reconstructed OH-terminated amorphous InGaZnO4 surface with 5.2 HF/nm² added, recoil ejection of ZnF from the surface, kick along the outward normal to the group ZnF as a whole with ligands that it shared with its neighbours, which has 3 Zn-O, 1 Zn-F and 1 F-Zn bonds to the surface and whose Zn lies 3.80 Å below the highest atom, 1.16 nm² cell at 0 K / r2SCAN (remark: a learned potential made the glass) / ⟨d(Zn-O)⟩ to the surface before the kick 2.00 Å / Zn–F internuclear separation for the bond holding it to the surface before the recoil is applied 2.12 Å / F–Zn internuclear separation for the bond holding it to the surface before the recoil is applied 2.01 Å / r(Zn–F) within the group, before the kick 2.05 Å / sum of Bader charges over the group's atoms prior to recoil 0.57 e / QTAIM charge of the kicked Zn atom prior to the kick 1.35 e